Simulation summary

With HSE06 hybrid DFT, we obtain for Pt on Si's site in α-quartz SiO2 in P3221 (net spin 1 μB at charge -3 and 0 μB at charge -4) (remark: one charge is never the lowest (negative U); an unsure charge correction; one vibration describes it poorly; such barriers missed their lab check, and real ones can be far lower) a classical barrier for electron capture at charge state -3 (configuration-coordinate diagram) of 0.10 eV and a Marcus barrier height for electron trapping at the defect with charge -3 of 0.09 eV.
With HSE06 hybrid DFT, we obtain for an O vacancy with added N near the interface of amorphous Al2O3 on amorphous InGaZn4O7 (2.2 Å into the amorphous InGaZn4O7 from interface 1) (remark: one site in one model; a lower structure may be missing; includes a wider rearrangement of the stack; not checked against measurements) a detachment energy of nitrogen as a free atom, with the charge state staying at +2 of 3.01 eV and a nitrogen binding energy (positive when bound, relative to the free atom) for a midgap Fermi level in amorphous InGaZn4O7 of 3.01 eV.
With LAK on r2SCAN geometries, we obtain for an O atom (bonded to 2 Ga and 1 Zn; 3.06 Å from the defect) at interstitial H (charge -1; as a hydroxyl; nearest metals Zn at 2.4 Å, In at 2.7 Å, Zn at 2.8 Å, In at 2.9 Å and In at 2.9 Å) in low-density a-InGaZnO4 model with ρ = 5.24 g·cm⁻³ (remark: such values missed their lab check; a learned potential made the glass; it may ionize in a larger cell; metals trap two of the electrons, and in HSE06 such forms are almost never as stable as charge +1; the sign means little, as η is near 1) a ¹⁷O quadrupolar coupling constant C_Q of 5.32 MHz.
With harmonic transition-state theory on rev-vdW-DF2, we obtain for the reaction Mo(NH3)F6* → Mo(NH2)F6* + H* on Mo/N-terminated β-Mo2N(001) (remark: this method missed its lab check on barriers; the barrier may be too low, as DFT didn't follow the whole path) a decadic logarithm of the forward rate coefficient in s⁻¹ at 200 °C of -6.3, a decadic logarithm of the forward rate coefficient in s⁻¹ at 300 °C of -3.3, a decadic logarithm of the forward rate coefficient in s⁻¹ at 400 °C of -1.2 and a log10 of the reverse reaction rate per site in s⁻¹ at unit coverages and 300 °C of -2.4.